1. K2PdF4 (space group P4/mmm), neutral F vacancy, 28-atom cell: r2SCAN meta-GGA total spin moment per cell 1 Bohr magnetons, maximum local spin moment 0.598 Bohr magnetons